Simulation summary

Task: estimate the r2SCAN+U+rVV10 result for the (001) surface plane of MgAg2O4 (I4_1/amd) (remark: may be polar).
Answer: surface energy 0.95 J/m²

Task: estimate the DFT-PBEsol result for the (0001) surface of AlB2 (P6/mmm).
Answer: surface energy 1.33 J/m²

Task: estimate the DFT (r2SCAN) result for the (110) surface of Y2Zr2O7 (Fd-3m).
Answer: surface energy 1.34 J/m²

Task: estimate the r2SCAN+rVV10 result for the (301) surface plane of Y2TeSe2 (Pnma).
Answer: surface energy 0.73 J/m²

Task: estimate the r2SCAN+rVV10 result for the (112) surface of TlBrF (P4/mbm) (remark: perhaps lowered by a distortion).
Answer: surface energy 0.25 J/m²

Q: What does r2SCAN+rVV10 give for the (123) surface plane of Zn11La3 (Immm)?
A: The surface energy is 1.24 J/m².

Q: What does r2SCAN+rVV10 give for the (210) surface plane of In2ZnGeN4 (Pc)?
A: The surface energy is 1.80 J/m².

Task: estimate the DFT (r2SCAN) result for the (11-23) surface plane of Al4CdAs4S (R3m) (remark: may be polar).
Answer: surface energy 0.89 J/m²

Q: What does r2SCAN+rVV10 give for the (10-11) surface plane of HfTe (R-3m)?
A: The surface energy is 0.05 J/m².

Q: What does r2SCAN+rVV10 give for the (01-12) surface plane of Lu4Ba3O9 (R32) (remark: perhaps lowered by a distortion)?
A: The surface energy is 1.11 J/m².

Task: estimate the DFT (r2SCAN) result for the (11-20) surface of V3SeCl7 (P3m1).
Answer: surface energy 0.48 J/m²

Q: What does DFT (r2SCAN) give for the (10-12) surface plane of CuBaSb (P6_3/mmc)?
A: The surface energy is 0.63 J/m².

Task: estimate the r2SCAN+rVV10 result for the (31-42) surface plane of skutterudite Ir2Sn3Se3 (R-3).
Answer: surface energy 1.27 J/m²

Q: What does r2SCAN+rVV10 give for the (001) surface plane of Zr4SiC2 (Cmcm)?
A: The surface energy is 2.27 J/m².

Task: estimate the DFT (r2SCAN) result for the (0001) surface plane of Ir2CeB (P6_222).
Answer: surface energy 1.58 J/m²

Task: estimate the DFT (r2SCAN) result for the (30-31) surface plane of GaTi6Ge (P-6m2).
Answer: surface energy 2.02 J/m²

Task: estimate the r2SCAN+rVV10 result for the (110) surface of CaTi3N4 (Pm-3m).
Answer: surface energy 1.13 J/m²

Task: estimate the r2SCAN+rVV10 result for the (101) surface of Bi2In3GaS9 (P21/m).
Answer: surface energy 0.38 J/m²

Task: estimate the DFT (r2SCAN) result for the (2-1-12) surface of BaRu2O6 (P-31m).
Answer: surface energy 0.80 J/m²

Q: What does DFT (r2SCAN) give for the (110) surface plane of CuV2 (Immm)?
A: The surface energy is 2.06 J/m².

Q: What does DFT (r2SCAN) give for the (11-21) surface plane of Zn2Pd3Sr (P6/mmm)?
A: The surface energy is 1.19 J/m².

Q: What does r2SCAN+rVV10 give for the (210) surface plane of FeB-type PtY?
A: The surface energy is 1.37 J/m².

Q: What does DFT (r2SCAN) give for the (001) surface plane of La3SbN2 (Pmmn)?
A: The surface energy is 0.72 J/m².

Task: estimate the r2SCAN+rVV10 result for the (10-10) surface plane of GaNbZr (P6_3/mmc).
Answer: surface energy 2.40 J/m²